r²SCAN+rVV10 run on stannite-type Cu2CdSiTe4 finished: equilibrium crystal shape (ECS) elongation = 1, ECS flatness = 1.25, Wulff area ratio A_{hkl}/A_total for the dominant form = 42 %, average surface energy of the equilibrium crystal shape = 0.53 J m⁻², nanoparticle formation energy (size 5 nm) = -0.090 eV atom⁻¹, sphericity of the Wulff shape = 0.95
HSE06 run on Gd3Y5O12 (P1) finished: calculated minimum direct band gap = 5.44 eV, calculated E_g^SOC = 5.38 eV
r²SCAN+rVV10 run on Zn3In2Se6 (Cm) finished: heat of formation = -0.8 eV atom⁻¹
r2SCAN run on ZrTa2B4 (Immm), (015) surface finished: γ_surf = 3.2 J m⁻²